DFT results

compound; symmetry; functional; remark; formation energy from the elements [eV/atom]
trigonal TaCo₂P₂; P3̄m1; DFT-HSE06; -; -0.53
trigonal V₂PdAgS₄; P3̄m1; DFT-PBEsol; -; -0.81
tetragonal Ca₂MgCrO₆; I4/m; DFT (LDA); doubtful: it includes the strain energy of another functional's geometry; -2.89
orthorhombic lutetium tantalate; Cmc2₁; DFT-r2SCAN; -; -3.45
HgSn3Te3Se; Amm2; MS-PBEl; -; -0.23
trigonal HfZrO; P3m1; SCAN+rVV10; -; -1.97
tetragonal NaLiMgTe₂; I4̄m2; SCAN+rVV10; -; -0.99
cubic Ti₆InGaN₂; Fm3̄m; DFT-r2SCAN; -; -1.02
Fe3Ni3Zn2C2; Fmmm; PET-OMat-S (machine-learned potential); -; -0.05
rhombohedral Ge₃Sn; R3m; DFT-r2SCAN; -; 0.05
MoIr; P4/mmm; DFT-PBEsol; -; -0.31
monoclinic Rb₂Ra₂S₃; C2/m; DFT-HSE06; -; -1.62
orthorhombic Ta₂HfW₅; Pmm2; DFT-PBEsol; -; 0.13
GaAlB2As4; Amm2; vdW-DF2; -; -0.01
trigonal PbZn₃SSe₃; P3m1; DFT-HSE06; -; -0.72
Li2TiF6; P-31m; PET-MAD-S 1.6 (machine-learned potential); -; -3.53
trigonal HgCd₃SeTe₃; P3m1; DFT (LDA); -; -0.33
Pb4SnTe5; C2/m; DFT (LDA); -; -0.34
tetragonal TiZn₂Ga; P4/mmm; SCAN; doubtful: it includes the strain energy of another functional's geometry; -0.41
monoclinic hafnium germanate; C2/m; SevenNet-0 (machine-learned potential); -; -2.57
orthorhombic MgZn₄SeTe₄; Imm2; DFT-r2SCAN; -; -0.69
hexagonal V₄GeSiN₂; P6̄m2; PET-OMAD-S (machine-learned potential); -; -0.91
CsKNaAu3Bi2; R3m; DFT-r2SCAN; -; -0.42
TiMnPb; P63/mmc; rev-vdW-DF2; doubtful: it includes the strain energy of another functional's geometry; 0.17